DFT results

| formula | system | theory | remark | intrinsic activation energy of the surface step, from the adsorbed reactant [eV] |
|---|---|---|---|---|
| reaction Rh(cod)(Cp)* → Rh(cod)* + (Cp)* on Rh(111) precovered with 7.6 CO per nm² | 1.57 nm² cell, cod: 1,5-cyclooctadiene | r2SCAN+rVV10//rev-vdW-DF2 | the same calculation in rev-vdW-DF2 missed its lab check on clean surfaces' barriers; the path may rise further; only an estimate, as no saddle converged; the slab's lower magnetic state isn't used | 0.37 |
| CH3CH2I* → CH2CH2I* + H* on Ru(0001) already carrying 9.8 × 10¹⁴ CO/cm² | periodic surface cell of 1.02 square nanometres | rev-vdW-DF2 | this method missed its lab check on clean surfaces' barriers; only an estimate, as no saddle converged; further bonds break past the saddle | 1.12 |